Q: What does PET-MAD-S 1.6 (machine-learned potential) give for Pb8S5SeTe2 (P2/m, monoclinic) (+3% uniaxial strain along [001])?
A: The E_strain is 3.319 meV per atom and the uniaxial stress σ (positive in tension) is 1.241 GPa.

Q: What does MACE-MPA-0 (machine-learned potential) give for VW2Si6 (Immm) (-0.8% uniaxial strain along [100])?
A: The E_strain is 0.947 meV per atom and the uniaxial stress σ (positive in tension) is -2.880 GPa.

Task: estimate the DFT (r2SCAN) result for La8As4Sb3P (I4/mmm, tetragonal) (+3% uniaxial strain along [001]).
Answer: E_strain 10.88 meV per atom and uniaxial stress σ (positive in tension) 3.495 GPa

Task: estimate the DFT (PBEsol) result for Rh2O3(II)-type Fe2O3 (Pbcn) (+1% uniaxial strain along [100]) (remark: doubtful).
Answer: E_strain 1.097 meV per atom and uniaxial stress σ (positive in tension) 4.399 GPa

Q: What does SevenNet-l3i5 (machine-learned potential) give for PtRhMo2 (Cmmm, orthorhombic) (+2.25% shear strain between [100] and [010])?
A: The E_strain is 3.100 meV per atom and the stress in shear is 2.891 GPa.

Q: What does PET-OMat-S (machine-learned potential) give for ordered Zn0.5Cd0.5Te (P-4m2, tetragonal) (-1.5% uniaxial strain along [110])?
A: The E_strain is 0.628 meV per atom and the uniaxial stress σ (positive in tension) is -0.414 GPa.

Task: estimate the r2SCAN+D3(BJ)-ATM result for MoGe2 (P6222, hexagonal) (-1.5% biaxial strain in the (0001) plane).
Answer: E_strain 7.210 meV per atom and ⟨σ∥⟩ (tension positive) -5.347 GPa

Q: What does PET-OMat-S (machine-learned potential) give for MoN (P63/mmc, hexagonal) (+2.4% uniaxial strain along [1-100], other dimensions held)?
A: The E_strain is 10.02 meV per atom and the uniaxial stress σ (positive in tension) is 12.98 GPa.

Task: estimate the DFT (PBEsol) result for ZnAg2SiSe2Te2 (C2, monoclinic) (+1% uniaxial strain along [100]).
Answer: E_strain 0.299 meV per atom and uniaxial stress σ (positive in tension) 0.408 GPa

Q: What does AM05 give for CuAu (Pm-3m, cubic) (+1.2% biaxial strain in the (001) plane) (remark: doubtful: the k-mesh, or the interpolation on it, may be too coarse)?
A: The E_strain is -0.455 meV per atom.

Task: estimate the PET-OMAD-S (machine-learned potential) result for Cu2Ba2PAs (P-6m2, hexagonal) (-3% biaxial strain in the (10-10) plane).
Answer: E_strain 16.10 meV per atom and ⟨σ∥⟩ (tension positive) -3.737 GPa

Task: estimate the PET-MAD-S 1.6 (machine-learned potential) result for W2O5 (C2/c, monoclinic) (-3% biaxial strain in the (001) plane).
Answer: E_strain 22.41 meV per atom and ⟨σ∥⟩ (tension positive) -9.051 GPa

Q: What does SevenNet-l3i5 (machine-learned potential) give for Zr3Hf2N4 (P-3m1, trigonal) (+3% biaxial strain in the (0001) plane, other dimensions held)?
A: The E_strain is 38.10 meV per atom and the ⟨σ∥⟩ (tension positive) is 14.23 GPa.

Q: What does EAM (force field) give for Al3Ag4 (I4mm, tetragonal) (-1.2% biaxial strain in the (001) plane)?
A: The E_strain is 1.517 meV per atom and the ⟨σ∥⟩ (tension positive) is -1.233 GPa.

Task: estimate the MACE-MPA-0 (machine-learned potential) result for Fe2Pd3Ni3 (Pmmm) (-1% biaxial strain in the (001) plane).
Answer: E_strain 1.866 meV per atom and ⟨σ∥⟩ (tension positive) -2.346 GPa

Q: What does vdW-DF-cx give for 1T-PtS2 (+3.38% shear strain between [1-100] and [0001]) (remark: doubtful: it relaxed to a cell whose proportions differ from the given one's by over 8%)?
A: The E_strain is 3.026 meV per atom and the stress in shear is 1.634 GPa.

Q: What does PET-OMat-S (machine-learned potential) give for Ti10ON (P-1, triclinic) (-1% uniaxial strain along [001])?
A: The E_strain is 0.888 meV per atom and the uniaxial stress σ (positive in tension) is -1.877 GPa.

Task: estimate the GFN1-xTB (tight binding) result for W (Im-3m) (-0.5% uniaxial strain along [110]).
Answer: E_strain 0.461 meV per atom and uniaxial stress σ (positive in tension) -1.839 GPa

Q: What does EAM (force field) give for Mo3Ti4 (C2/m, monoclinic) (+3% biaxial strain in the (100) plane, other dimensions held)?
A: The E_strain is 30.86 meV per atom and the ⟨σ∥⟩ (tension positive) is 9.252 GPa.

Task: estimate the MACE-MPA-0 (machine-learned potential) result for Pd9NiAg2 (P4/mmm) (-3% biaxial strain in the (001) plane).
Answer: E_strain 12.48 meV per atom and ⟨σ∥⟩ (tension positive) -4.729 GPa

Task: estimate the WC result for ordered Cd0.25Zn0.75O (P-4m2, tetragonal) (-0.75% biaxial strain in the (001) plane).
Answer: E_strain 0.376 meV per atom and ⟨σ∥⟩ (tension positive) -0.634 GPa

Task: estimate the HSE06+D3 result for ε-TeI4 (-1.2% biaxial strain in the (001) plane).
Answer: E_strain 0.573 meV per atom and ⟨σ∥⟩ (tension positive) -0.164 GPa

Q: What does PET-MAD-S 1.6 (machine-learned potential) give for Sn4AuNi2 (R-3m, rhombohedral) (+1.2% biaxial strain in the (11-20) plane)?
A: The E_strain is 2.656 meV per atom and the ⟨σ∥⟩ (tension positive) is 1.767 GPa.

Q: What does OFR2 give for CsCl-type PdMn (+2.4% biaxial strain in the (001) plane, other dimensions held) (remark: not the ground state; doubtful)?
A: The E_strain is 7.984 meV per atom.